Compound, Symmetry, Theory, ρ [g/cm^3], Mean nearest-neighbour distance [Å], Unit-cell edge length a [Å], Lattice constant b [Å], Unit-cell edge length c [Å], ⟨d⟩ from the Cu site to its 10 NNs [Å]
InCu, Imma, PBEsol, 8.624, 2.605, 2.939, 4.408, 10.61, 2.794